DFT results

Task: estimate the r2SCAN meta-GGA result for neutral Cu in an interstitial position (Cuᵢ) in LiRaFeF₆ in P312, trigonal (simulation box of 27 atoms).
Answer: computed largest eigenvalue gap in the neighborhood of the Fermi level 0.680 eV and computed HOMO-LUMO energy gap ΔE_HL 0.000 eV

Q: What does HSE06 hybrid DFT give for an Y dopant on a Lu site (Y_Lu) in pyrochlore Lu₂Sn₂O₇ (substitution level 1/8) (remark: doubtful: it includes the strain energy of another functional's geometry)?
A: The substitution energy is -0.33 eV.

Q: What does HSE06 hybrid DFT give for the (110) facet of Co₂ZnGe in P4/mmm, tetragonal (8.0-Å-thick slab)?
A: The electron work function is 4.69 eV.

Q: What does DFT-LDA give for a neutral Co antisite on the Al site (Co_Al) (next to 6 Al and 4 Co) in ScCo₄Al₈ in I4/mmm, tetragonal (simulation box of 26 atoms)?
A: The N(E) within ~0.4 eV of E_F is 0.805 states/eV per atom.

Task: estimate the SCAN result for AgHg2InSe2S2 in Fmm2 (remark: doubtful: it includes the strain energy of another functional's geometry).
Answer: enthalpy of formation -0.34 eV/atom

Task: estimate the r2SCAN meta-GGA result for the (100) surface of Cd2SSe in Pmmn (3.9 Å film).
Answer: specific surface energy 0.47 J/m2

Q: What does r2SCAN meta-GGA give for Rh₅Sn in Cmmm, orthorhombic?
A: The a-axis length is 3.873 Å, the length of lattice vector b is 11.65 Å, the cell length c is 3.892 Å, the ρ is 11.98 g cm⁻³, the mean nearest-neighbour (NN) spacing is 2.695 Å and the shortest interatomic distance is 2.655 Å.

Q: What does BEEF-vdW give for the (11-20) surface of Mg2Pd3Sn3 in P63/mcm (7.9 Å film)?
A: The computed bandgap is 0.00 eV.

Task: estimate the DFT (PBEsol) result for the (010) facet of NbW in Amm2, orthorhombic (9.6-Å-thick slab).
Answer: specific surface energy 3.55 J/m2

Task: estimate the HSE06+D3(BJ) result for a sheet of WMo₃ReS₁₀ in Cm, monoclinic (1 monolayer).
Answer: N(E) within ~0.2 eV of E_F 0.079 states/eV per atom

Q: What does HSE06 hybrid DFT give for the (11-20) surface of Ba4SiGe in R-3m (11.1 Å film)?
A: The computed bandgap is 0.32 eV.

Task: estimate the r2SCAN meta-GGA result for the (100) facet of TaIr₅ in Cmmm, orthorhombic (5.8-Å-thick slab).
Answer: N(E) within ~0.2 eV of E_F 1.094 states/eV per atom